Simulation summary

compound	symmetry	case	theory	remark	result
tetragonal In₂Ga₅Sb₇	I4̄m2, no. 119	substitutional zinc impurity at the gallium site (ZnGa) (site 1 of 3), 1-in-10 replacement	r²SCAN+rVV10	-	substitution energy 0.46 eV
YCu4Zn2	I4/mmm	(101) surface, 3.9 Å film	DFT (PBEsol)	-	work function 4.55 eV
orthorhombic Ca₃InGa	Cmcm, no. 63	-	HSE06 hybrid DFT	doubtful: it includes the strain energy of another functional's geometry	formation energy -0.37 eV per atom
tetragonal MoRh₃Zn₂	P4/mmm, no. 123	-	DFT (PBEsol)	-	density of states within about 0.2 eV of the Fermi level 0.611 states/eV per atom
tetragonal Ga₂AlN₃	P4̄m2, no. 115	neutral gallium monovacancy (VGa) (site 1 of 3), 48-atom simulation cell, with respect to the elemental phases	DFT (PBEsol)	doubtful: the cell, or its vacuum, may be too small for this result	formation energy 6.80 eV
rhombohedral Y₂NO	R3̄m, no. 166	(112̄0) facet, 10.2 Å thick	DFT (PBEsol)	-	density of states within about 0.2 eV of the Fermi level 0.390 states/eV per atom
trigonal ScNiAl	P31m, no. 157	neutral scandium monovacancy (VSc), 27-atom supercell	DFT-LDA	-	density of states within about 0.4 eV of the Fermi level 0.703 states/eV per atom
trigonal SrIrGaO₆	P312, no. 149	-	SevenNet-0 (machine-learned potential)	-	formation energy -1.48 eV per atom
Rh4CoNi5	C2/m	-	PET-OMat-S (machine-learned potential)	-	formation energy 0.05 eV per atom
orthorhombic Li₅NBr₂	Immm, no. 71	(010) facet, 14.9 Å thick	HSE06 hybrid DFT	-	electron affinity 1.54 eV
trigonal PtSbSe	P3m1, no. 156	(112̄0) facet, 15.5 Å thick	BEEF-vdW	-	work function 5.12 eV
Y8CoAg2	C2/m	-	MS-B86bl	-	density of states within about 0.4 eV of the Fermi level 0.925 states/eV per atom